Computed values

Crystal; Symmetry; Theory; Fröhlich coupling constant αh; Fröhlich coupling constant αe
Ag3AuSe2; I4132; r2SCAN; 0.94; 0.41
AlInSb2; P-4m2; r2SCAN; 0.12; 0.092